Simulation summary

compound & theory & closest Cu separation at the diffusion saddle point (lowest-barrier hop) [Å] & zTS − z_top(clean) for the lowest-barrier hop [Å] & q_Bader(TS), lowest-barrier hop [e] & absolute Hirshfeld spin moment of the adatom at the saddle point of the easiest hop [μB] \\
\hline
single tungsten adatom on copper (111) subjected to 3% in-plane biaxial compression & r2SCAN+rVV10 & 2.48 & 1.99 & 0.30 & 3.82 \\